Simulation summary

PET-OMat-S (machine-learned potential) predicts that PdFe (P-3m1) has a ΔH_f of 0.0 eV per atom. optB88-vdW gives δ-MoN (P63mc) a ΔH_f of -0.8 eV per atom. In experiments on MoN (phase not stated), the formation enthalpy is -70 kJ/mol. PET-OMat-S (machine-learned potential) gives ordered Al₀.₈In₀.₂N (R-3m) a ΔH_f of -0.9 eV per atom. GGA-PBE gives RbHg₂AsSe (I-4m2) a ΔH_f of -0.3 eV per atom. PET-MAD-S 1.6 (machine-learned potential) predicts that Hg₂NF (R3m) has a ΔH_f of 0.1 eV per atom. GGA-PBE predicts that RuCu₃ (R-3m) has a ΔH_f of 0.2 eV per atom. GGA-PBE predicts that cubic perovskite cesium germanium iodide (remark: doubtful: it includes the strain energy of another functional's geometry) has a ΔH_f of -0.9 eV per atom. GGA-PBEsol gives RuFe2Pt (P4/mmm) a ΔH_f of 0.0 eV per atom. DFT-LDA gives AuBiS₂ (P3m1) (remark: doubtful: it includes the strain energy of another functional's geometry) a ΔH_f of 0.0 eV per atom. SevenNet-l3i5 (machine-learned potential) predicts that MgZn3O4 (P3m1) has a ΔH_f of -1.7 eV per atom. MS2 predicts that WMo₂ (P-3m1) (remark: doubtful: it includes the strain energy of another functional's geometry) has a ΔH_f of 0.0 eV per atom. r2SCAN+D3(BJ)-ATM predicts that Sc₂YAlN₄ (Cm) has a ΔH_f of -1.9 eV per atom. r²SCAN gives B₆N₅P (R32) (remark: doubtful: it includes the strain energy of another functional's geometry) a ΔH_f of -0.9 eV per atom. GGA-PBEsol predicts that ordered Sn₀.₂Ge₀.₄Si₀.₄ (R3m) has a ΔH_f of 0.1 eV per atom. GGA-PBE predicts that In₂GaP₃ (Imm2) (remark: doubtful: it includes the strain energy of another functional's geometry) has a ΔH_f of -0.3 eV per atom. DFT-LDA gives ordered PbHf₀.₅Zr₀.₅O₃ (P4/mmm) (remark: doubtful: it includes the strain energy of another functional's geometry) a ΔH_f of -2.8 eV per atom. GGA-PBE predicts that Ge₃N₂P₂ (Pm) has a ΔH_f of 0.2 eV per atom. GGA-PBE predicts that ordered SnSe₀.₅Te₀.₅ (P-6m2) has a ΔH_f of -0.3 eV per atom. GGA-PBE gives GeSiO4 (Imm2) a ΔH_f of -2.0 eV per atom. GGA-PBE gives ordered NaGaS₁.₅Se₀.₅ (Pm) a ΔH_f of -0.5 eV per atom. GGA-PBEsol gives ScBiO3 (R3c) a ΔH_f of -2.4 eV per atom. MACE-MPA-0 (machine-learned potential) gives HfNiSi2 (P4/mmm) a ΔH_f of -0.4 eV per atom. PET-OMAD-S (machine-learned potential) predicts that r-BN (R3m) (remark: doubtful: it includes the strain energy of another functional's geometry) has a ΔH_f of -1.4 eV per atom. Experimentally, it has a formation enthalpy of -247.6 kJ/mol (r-BN (rhombohedral), 298 K, derived from measured w-BN to r-BN transformation enthalpy, transformation enthalpy calorimetry). GGA-PBEsol predicts that Ta₂As₃ (Pnma) has a ΔH_f of -0.3 eV per atom. DFT-LDA predicts that Ag₂GaFeTe₄ (I-4) has a ΔH_f of 0.0 eV per atom. DFT-LDA predicts that rhombohedral perovskite LaCuO₃ has a ΔH_f of -2.3 eV per atom. rSCAN predicts that Ta3Nb2N5 (Amm2) (remark: doubtful: it includes the strain energy of another functional's geometry) has a ΔH_f of -1.4 eV per atom. PET-OMAD-S (machine-learned potential) gives In₅AlN₆ (P31m) a ΔH_f of -0.2 eV per atom. GGA-PBE predicts that Cr₂MoN₃ (P-3m1) (remark: doubtful: it includes the strain energy of another functional's geometry) has a ΔH_f of -0.5 eV per atom. PET-OMat-S (machine-learned potential) predicts that Ta₄MoC₅ (R-3m) has a ΔH_f of -0.5 eV per atom. PET-OMat-S (machine-learned potential) predicts that Hf3Ti2Ge3 (P63/mcm) has a ΔH_f of -0.7 eV per atom. PET-OMat-S (machine-learned potential) gives Al₂WHfN₄ (P3m1) a ΔH_f of -0.9 eV per atom.